First-principles data

According to hybrid DFT (HSE06), 4H-ZnS has a computed Eg (direct) of 3.288 eV. Experiment gives it a band gap of 3.85 eV (4H). According to DFT (PBEsol), Rb2ZrF4Cl2 (C2/m) has an average electron effective mass of 4.70 m₀. According to DFT (r2SCAN), Hf5Cr (Cmmm, No. 65) (in the Ti5Cr lattice) has a wavenumber of the lowest-lying optical phonon at the Brillouin zone centre (negative if imaginary) of -84.86 cm-1. At the HISS level, Hf4CN3 (Pmmm, No. 47) (remark: without LO-TO splitting) shows a highest optical phonon frequency at Γ of 642 cm-1.